Simulation summary

With transition-state theory on CCSD(T)//ωB97M-V, we obtain for the gas-phase reaction WO2(OtBu)2 → WO2(OH)(OtBu) + Me2C=CH2 (remark: not checked against measurements) a log10 k∞ (s⁻¹) at 200 °C of -7.1, a log10 k∞ (s⁻¹) at 300 °C of -3.4 and a log10 k∞ (s⁻¹) at 400 °C of -0.8. Calculations on the gas-phase reaction Ta(vinyl)F4 → TaHF4 + C2H2 with transition-state theory on CCSD(T)//PBE0-D3(BJ) (remark: not checked against measurements) yield a log10 k∞ (s⁻¹) at 200 °C of -9.1, a log10 k∞ (s⁻¹) at 300 °C of -5.2 and a log10 k∞ (s⁻¹) at 400 °C of -2.4. With transition-state theory on r2SCAN-D4//PBE0-D3(BJ), we obtain for the gas-phase reaction Zr(NMe2)3(OEt) → ZrH(NMe2)3 + MeCHO (remark: not checked against measurements; the saddle lies below the separated products) a log10 k∞ (s⁻¹) at 200 °C of -10.5, a log10 k∞ (s⁻¹) at 300 °C of -6.4 and a log10 k∞ (s⁻¹) at 400 °C of -3.5. With transition-state theory on ωB97M-V//PBE0-D3(BJ), we obtain for the gas-phase reaction Ge(NEt2)4 → GeH(NEt2)3 + EtN=CHMe (remark: not checked against measurements) a log10 k∞ (s⁻¹) at 200 °C of -19.6, a log10 k∞ (s⁻¹) at 300 °C of -13.8 and a log10 k∞ (s⁻¹) at 400 °C of -9.7.